Compound & Space group & Functional & Result \\
\hline
trigonal SnAg & P3m1 & r2SCAN+D3(BJ) & Fermi-surface average of v$_F$ 11.63 10⁵ m/s \\
MnFeTe2 & P-3m1 & DFT-PBEsol & Fermi-surface average of v$_F$ 3.309 10⁵ m/s; maximum site-projected spin moment 3.426 μ_B \\
trigonal PbSiBi$_2$ & P3m1 & LAK & Fermi-surface average of v$_F$ 7.339 10⁵ m/s \\
cubic Au & Im-3m & DFT-r2SCAN & Fermi-surface average of v$_F$ 14.96 10⁵ m/s \\